Within transition-state theory on r2SCAN+rVV10 with PBEsol's prefactor, a single Nb adatom at a close-packed step of Ta(110) (remark: this method missed its lab check on barriers; the program warned about an electronic state; the slab's magnetism may be an artefact) is found to have a per-path rate constant for hopping along the foot of the step at 25 °C of 47000 s⁻¹, a per-path rate constant for hopping along the foot of the step at 100 °C of 1.7e+06 s⁻¹, a per-path rate constant for hopping along the foot of the step at 250 °C of 9.8e+07 s⁻¹ and a per-path rate constant for hopping along the foot of the step at 400 °C of 9.3e+08 s⁻¹. Within transition-state theory on r2SCAN+rVV10 with PBEsol's prefactor, one Al adatom at the triangular-microfaceted B step of the Pd(111) surface (remark: this method missed its lab check on barriers; the adatom is metastable, as it's lower once it enters or rearranges the surface; the slab's magnetism may be an artefact) is found to have a per-path rate constant for hopping along the foot of the step at 25 °C of 1e+07 s⁻¹, a per-path rate constant for hopping along the foot of the step at 100 °C of 1.3e+08 s⁻¹, a per-path rate constant for hopping along the foot of the step at 250 °C of 2.5e+09 s⁻¹ and a per-path rate constant for hopping along the foot of the step at 400 °C of 1.2e+10 s⁻¹. one Ti adatom at the triangular-microfaceted B step of the Ir(111) surface was studied in transition-state theory on PBEsol with r2SCAN+rVV10's prefactor (remark: the same calculation in r2SCAN+rVV10 missed its lab check on barriers), where its per-path rate constant for hopping along the foot of the step at 25 °C equals 1.9e+06 s⁻¹, its per-path rate constant for hopping along the foot of the step at 100 °C equals 3.1e+07 s⁻¹, its per-path rate constant for hopping along the foot of the step at 250 °C equals 7.6e+08 s⁻¹ and its per-path rate constant for hopping along the foot of the step at 400 °C equals 4.4e+09 s⁻¹. one Mn adatom at the triangular-microfaceted B step of the Hf(0001) surface was studied in transition-state theory on r2SCAN+rVV10 with PBEsol's prefactor (remark: this method missed its lab check on barriers; functionals disagree on its spin; the slab's magnetism may be an artefact), where its per-path rate constant for hopping along the foot of the step at 25 °C equals 1.1e+08 s⁻¹, its per-path rate constant for hopping along the foot of the step at 100 °C equals 8.7e+08 s⁻¹, its per-path rate constant for hopping along the foot of the step at 250 °C equals 9e+09 s⁻¹ and its per-path rate constant for hopping along the foot of the step at 400 °C equals 3.3e+10 s⁻¹. Within transition-state theory on RPBE, a single palladium adatom at an A-type step, with its square microfacet, on Zn(0001) (remark: the same calculation in r2SCAN+rVV10 missed its lab check on barriers; the adatom is metastable, as it's lower once it enters or rearranges the surface; the prefactor is assumed, and may be tenfold off) is found to have a per-path rate constant for hopping along the foot of the step at 25 °C of 7.4e+09 s⁻¹, a per-path rate constant for hopping along the foot of the step at 100 °C of 3.6e+10 s⁻¹ and a per-path rate constant for hopping along the foot of the step at 250 °C of 2.3e+11 s⁻¹. a single magnesium adatom at an A-type step, with its square microfacet, on Rh(111) was studied in transition-state theory on PBEsol (remark: the same calculation in r2SCAN+rVV10 missed its lab check on barriers), where its per-path rate constant for hopping along the foot of the step at 25 °C equals 4.8e+07 s⁻¹, its per-path rate constant for hopping along the foot of the step at 100 °C equals 4.8e+08 s⁻¹, its per-path rate constant for hopping along the foot of the step at 250 °C equals 6.7e+09 s⁻¹ and its per-path rate constant for hopping along the foot of the step at 400 °C equals 2.9e+10 s⁻¹. Within transition-state theory on r2SCAN+rVV10 with PBEsol's prefactor, one Sb adatom at the triangular-microfaceted B step of the Pt(111) surface (remark: this method missed its lab check on barriers; the slab's magnetism may be an artefact) is found to have a per-path rate constant for hopping along the foot of the step at 25 °C of 100 s⁻¹, a per-path rate constant for hopping along the foot of the step at 100 °C of 11000 s⁻¹, a per-path rate constant for hopping along the foot of the step at 250 °C of 2.4e+06 s⁻¹ and a per-path rate constant for hopping along the foot of the step at 400 °C of 4.8e+07 s⁻¹. a single iron adatom at an A-type step, with its square microfacet, on Cu(111) was studied in transition-state theory on r2SCAN+rVV10 (remark: this method missed its lab check on barriers), where its per-path rate constant for hopping along the foot of the step at 25 °C equals 6.2e+07 s⁻¹, its per-path rate constant for hopping along the foot of the step at 100 °C equals 5.4e+08 s⁻¹, its per-path rate constant for hopping along the foot of the step at 250 °C equals 6.4e+09 s⁻¹ and its per-path rate constant for hopping along the foot of the step at 400 °C equals 2.5e+10 s⁻¹. an isolated Al adatom at an Ti-alloyed B-type step edge on Al(111) (Ti in alternate edge sites) was studied in transition-state theory on r2SCAN+rVV10 with PBEsol's prefactor (remark: this method missed its lab check on barriers; the slab's magnetism may be an artefact; the added element's arrangement is assumed; the prefactor is assumed, and may be tenfold off), where its per-path rate constant for hopping along the foot of the step at 25 °C equals 4e+06 s⁻¹, its per-path rate constant for hopping along the foot of the step at 100 °C equals 6e+07 s⁻¹, its per-path rate constant for hopping along the foot of the step at 250 °C equals 1.3e+09 s⁻¹ and its per-path rate constant for hopping along the foot of the step at 400 °C equals 7.3e+09 s⁻¹. Within transition-state theory on r2SCAN+rVV10, a single Ta adatom at a B step (with a triangular microfacet) of Re(0001) (remark: this method missed its lab check on barriers) is found to have a per-path rate constant for hopping along the foot of the step at 25 °C of 980000 s⁻¹, a per-path rate constant for hopping along the foot of the step at 100 °C of 1.8e+07 s⁻¹, a per-path rate constant for hopping along the foot of the step at 250 °C of 4.9e+08 s⁻¹ and a per-path rate constant for hopping along the foot of the step at 400 °C of 3.1e+09 s⁻¹.